First-principles data

HSE06 predicts that interstitial H near the interface of GeO2 on Ge(110) (2.4 Å into the Ge from interface 2, bonded to 2 Ge at charge +1, bonded to 1 Ge at charge -1) (remark: one site in one model) has an integrated spin density in charge state +1 of 0.00 Bohr magnetons, a shortest interatomic distance from the H atom to a bonded neighbour, Ge, charge state +1 of 1.667 Å and a partial charge of the hydrogen atom from intrinsic atomic orbitals, charge state +1 of -0.10 e.

r²SCAN gives a free-standing 1.14 nm thick (110) film of TiSi2 [Cmcm] (20 atomic layers, both faces Si-terminated and cut 0.40 Å above the next Si layer, 300 K, current along [001], by projection on atomic spheres) a ballistic conductance projected onto layer 7 from the top (Si), normalised to the total of 0.9 %, a ballistic conductance projected onto layer 8 from the top (Si), normalised to the total of 0.6 %, a ballistic conductance projected onto layer 9 from the top (Si), normalised to the total of 1.1 % and a ballistic conductance projected onto layer 10 from the top (Ti), normalised to the total of 7.5 %.

HSE06 on r²SCAN geometries gives an In atom (bonded to 6 O; 3.95 Å from the defect) at an O vacancy (charge 0; the missing O was bonded to 2 In and 1 Ga; nearest metals In at 1.4 Å, Ga at 1.8 Å, In at 2.9 Å, In at 3.3 Å and Zn at 3.5 Å) in a-InGaZnO (In:Ga:Zn = 3:1:1) (remark: such values missed their lab check, which had only other elements; a learned potential made the glass; includes a lasting rearrangement of the glass) a ¹¹⁵In NMR quadrupolar coupling parameter C_Q of 144 MHz.

PBE0-D3(BJ)/SMD//B3LYP-D4 with no outer waters predicts that the reduction half-reaction [TiCl₃(OH)(H₂O)₂] + H⁺ + e⁻ ⇌ [TiCl₃(H₂O)₃] in aqueous solution (remark: the same calculation in ωB97M-V/SMD missed its lab check; the method's mean absolute error on like measurements is 0.38 V) has a standard half-cell reduction potential versus SHE of 0.26 V.

binary-encounter-Bethe (BEB) theory on G0W0 levels//ωB97X-D3(BJ) predicts that gaseous AsCl2(NHtBu) (name: (tert-butylamino)dichloroarsine) (remark: not checked against measurements) has an electron ionization (EI) cross-section peak energy of 70 eV.

RPBE//r²SCAN+rVV10 gives the etch step (*N)3SiF + HF(g) + HF(g) → (*N)2SiF2 + *NH + HF(g) (HF breaking the Si-N back bond, with a second HF as the proton's relay) on β-Si₃N₄(10-10) with NH₂ and NH coverages of 4.5 and 4.5 nm⁻² (simulation box with 1.32 nm² in-plane area) (remark: not checked against measurements) a pre-reaction coadsorption energy of the two molecules (negative values indicate binding) of -0.34 eV, a ΔE_rxn with reactants and products at infinite separation of -0.06 eV and a rxn energy (sep. reactants → sep. products, best site found) of -0.30 eV.

HSE06 gives the complex formed by the oxygen vacancy and titanium-site magnesium in rutile (titania) (charge +1, spin 1/2, about C1 symmetry, nucleus: Ti with 6 O at 1.82 to 2.24 Å, 2.24 Å from the atom with the most spin) (remark: this charge is never the stable one) an A_iso(⁴⁷Ti) of 2.06 MHz, an A_dip(⁴⁷Ti) (A∥ = A_iso + 2A_dip) of -0.09 MHz, an e²qQ/h of ⁴⁷Ti of -23.1 MHz, an asymmetry of the EFG tensor of 0.86, an atomic spin population (Voronoi partitioning) of -0.013 electrons and a PAW-sphere s spin population of the atom of -0.001 electrons.

r²SCAN ΔSCF predicts that Be on In's site next to Se on P's site in zinc-blende InP [F-43m] (charge 0, atom: Be with 3 P at 2.21 Å and 1 Se at 2.47 Å, part of the defect) (remark: such values missed their lab check, which had only other elements; one k-point can split like atoms by about 0.3 eV) has a ΔEB(Be 1s) relative to Be_In (q = -1) of 0.65 eV.